Computed values

* Al2SiTe in No. 122: r2SCAN+rVV10 crystal elongation from the Wulff construction 1.08, flatness of the crystal's equilibrium form 1, Wulff area ratio A_{hkl}/A_total for the dominant form 40 %, weighted surface energy of the Wulff shape 0.89 J/m^2, formation energy of a 5 nm nanoparticle 0.006 eV/atom, Wulff shape sphericity Ψ 0.96
* RuIr3O8 in Immm, (211) surface, slab: large: r²SCAN ΔE_S* (r2SCAN) -0.36 eV
* Cs8Mg4MoO4(SeO4)7·24H2O in No. 1: HSE calculated band gap including spin-orbit coupling 6.23 eV
* RbZn4As3 in P4/mmm: r²SCAN ΔHf -0.4 eV/atom
* Zr2Sb in No. 139: r2SCAN+rVV10 ΔHf -0.8 eV/atom
* MnCo5Al4 in R-3m, (11-20) surface, slab: large: learned potential, on a structure that it relaxed and DFT didn't N adsorption energy from a machine-learned potential (geometry optimized with that potential, not DFT) -0.73 eV, O adsorption energy from a machine-learned potential (geometry optimized with that potential, not DFT) -0.74 eV, ΔE_N* − ΔE_O* (ML potential, geometry relaxed by the same potential and not by DFT) 0.02 eV
* RuVTe3 in P21/m: r2SCAN+rVV10 ρ_calc 7.00 g cm⁻³, ΔE vs. competing phases 258 meV atom⁻¹, E_coh per atom 4.07 eV/atom, density of states at the Fermi energy 0.25 per eV per atom
* Ag8PbCd3Zn12Ga8S32 in P1: HSEsol calculated Eg 2.1 eV
* AgSnF6 in P-1: r²SCAN ΔHf -2.2 eV/atom
* Lu3Pt4 in No. 148, (14-50) surface plane: r2SCAN+rVV10 WF 4.0 eV
* SrAgP in P63/mmc, (10-12) surface: RPBE RPBE-calculated carbon adsorption energy ΔE_C* 4.32 eV
* Ca3Zn2Sn3 in Cmcm, (041) surface: r²SCAN surface energy per unit area 0.6 J/m^2
* nickel titanium (TiNi) in No. 65, non-spin-polarized: r²SCAN ρ_calc 6.64 g cm⁻³, E_coh per atom 5.02 eV/atom, density of states at the Fermi energy 1.07 per eV per atom [measured: TiNi (austenite, Pm-3m): density = 6.45 g/cm³ (typical value for wire)]
* RbCuIn6 in No. 123: r²SCAN ρ_calc 6.44 g cm⁻³, ΔE vs. competing phases 31 meV atom⁻¹, E_coh per atom 2.53 eV/atom, density of states at the Fermi energy 0.31 per eV per atom
* Ti2CrB2 in No. 127: r²SCAN net magnetization 0.0 μB per atom
* Bi6UO12 in No. 148, (11-20) surface plane: the study of adsorption in HSE06+D4 (starting from r2SCAN's structures) adsorption energy of hydrogen from HSE06 with the D4 dispersion correction -0.732 eV
* BaP3 in No. 12: r²SCAN ρ_calc 3.79 g cm⁻³, ΔE vs. competing phases -35 meV atom⁻¹
* Zr2HgN in P63/mmc, (10-11) surface: r²SCAN WF 3.9 eV
* ordered MgGe0.5Si0.5N2 in No. 31: r²SCAN shear modulus 93 GPa, Young's modulus 236 GPa
* Y4Se3S2 in C2/m: r²SCAN ΔHf -2.2 eV/atom
* Sr2ZnUO6 in No. 14: GGA-PBEsol ρ_calc 6.99 g cm⁻³, ΔE vs. competing phases 36 meV atom⁻¹
* LiHf3Se6 in No. 164: rev-vdW-DF2 calculated Eg 0.0 eV
* ThOs2Ge2 in No. 139, (105) surface plane: r²SCAN surface energy per unit area 1.5 J/m^2
* Bi2InSe4 in No. 166: r2SCAN+rVV10 ΔHf -0.4 eV/atom
* Ni2V4O9 in No. 165: r2SCAN+rVV10 bulk elastic modulus 219 GPa
* NbWB2 in Amm2: r²SCAN shear modulus 208 GPa, Young's modulus 511 GPa
* tricalcium magnesium disilicate (Ca3MgSi2O8) in No. 14: HSE calculated Eg 6.8 eV
* ScIn2 in No. 65, (131) surface plane: r2SCAN+rVV10 surface energy per unit area 1.1 J/m^2
* CdGa4As4S in No. 160: HSE06 with spin-orbit coupling where it matters, at 300 K HSE06 hole DOS mass 0.43 mₑ
* LiSn3 in No. 139: r2SCAN+rVV10 volume 24 A^3/atom
* LaNi2Ga3 in No. 191, (11-21) surface plane, non-spin-polarized: r²SCAN surface energy per unit area 1.3 J/m^2
* Mo40B24P in No. 89, non-spin-polarized: r²SCAN volume 12 A^3/atom